DFT results

r2SCAN+rVV10 gives a-Nb₁₈.₂Hf₁₀Te₂.₁O₆₉.₇ (remark: a learned potential made the glass) a site-averaged Hf Born charge of 5.52 e, a site-averaged Nb Born charge of 5.96 e, a site-averaged O Born charge of -2.49 e and a site-averaged Te Born charge of 4.52 e.
r2SCAN+rVV10 predicts that a-Sn₂₀.₄In₁₀.₉Ge₃.₉O₆₄.₉ (remark: a learned potential made the glass) has an isochoric specific heat capacity from harmonic phonons at 500 K of 0.446 kJ/(kg K) and an isochoric specific heat capacity from harmonic phonons at 600 K of 0.461 kJ/(kg K).
r2SCAN+rVV10 gives amorphous silicon-antimony-selenium (16 at.% Si, 20 at.% Sb and 64 at.% Se) (remark: a learned potential made the glass; its conductivities tend to be high) a minimum thermal conductivity κ_min at 300 K from the Cahill model of 0.26 W/m-K, a Cahill–Pohl κ_min(T → ∞) of 0.26 W/m-K, a longitudinal elastic wave speed of 2.24 km/s and a transverse acoustic velocity of 1.20 km/s.
r2SCAN+D3 predicts that amorphous gallium-antimony-tellurium-selenium (15 at.% Ga, 19 at.% Sb, 29 at.% Te and 37 at.% Se) (remark: a learned potential made the glass) has a per-atom formation energy of -0.244 eV per atom.